According to r²SCAN+rVV10, sodium bismuth chloride (Na$_{2}$BiCl$_{6}$) (C2/m, monoclinic) has an exfoliation energy of 9.7 meV/Å², an exfoliation energy of 45 meV/atom and a layer ionisation energy of 7.71 eV.
According to r²SCAN with HSE06 band edges, Li replacing Hg in stannite-type Cu$_{2}$HgGeS$_{4}$ (defect formation energy minimized over growth conditions) has a formation energy with Fermi level in mid gap of 0.19 eV.
At the r2SCAN level, the (110) surface of BaNb8O14 (Pbam) (ending in Nb over 2 O, from the bulk band edges) shows an electron affinity of 4.2 eV.
According to r2SCAN, a random solid solution of LaIn$_{x}$Sc$_{1-x}$O$_{3}$ (x = 0.25) (Pnma, orthorhombic) has a mean nearest neighbour distances (In–O) of 2.16 Å and a mean nearest neighbour distances (Sc–O) of 2.11 Å.